Simulation summary

We ran r2SCAN+SOC on MnAuCoGe (F-43m) and found that its density of electronic states g(E) within roughly 0.2 eV on either side of the Fermi level is 0.376 states/eV per atom, its maximum spin magnetic moment on a single atom is 3.997 μ_B and its largest absolute orbital contribution to an atom's magnetic moment is 0.052 μ_B.
When VRe (P21/m) is calculated with WC, the density of electronic states g(E) within roughly 0.2 eV on either side of the Fermi level is 0.598 states/eV per atom and the average Fermi velocity is 5.261 10⁵ m/s.
We ran DFT-r2SCAN on Ge2Al2S5 (#164) and found that its density of electronic states g(E) within roughly 0.2 eV on either side of the Fermi level is 0.048 states/eV per atom.
We ran DFT-PBEsol on Mo2CrSiN2 (#99) and found that its density of electronic states g(E) within roughly 0.2 eV on either side of the Fermi level is 0.490 states/eV per atom.
We ran DFT (LDA) on elemental rhodium (#225) (uniaxial [111] strain of +1.2%) and found that its density of electronic states g(E) within roughly 0.2 eV on either side of the Fermi level is 1.261 states/eV per atom, its average Fermi velocity is 6.290 10⁵ m/s, its strain-induced change in total energy is 3.339 meV per atom and its uniaxial stress σ (positive in tension) is 6.438 GPa.
When Ta3CP (Cmcm) is calculated with DFT-PBEsol, the density of electronic states g(E) within roughly 0.2 eV on either side of the Fermi level is 0.499 states/eV per atom.
When Sn2InCuO6 (#146) is calculated with DFT-PBEsol, the density of electronic states g(E) within roughly 0.2 eV on either side of the Fermi level is 0.718 states/eV per atom.
We ran DFT-r2SCAN on PtV7 (#139) and found that its density of electronic states g(E) within roughly 0.2 eV on either side of the Fermi level is 0.707 states/eV per atom.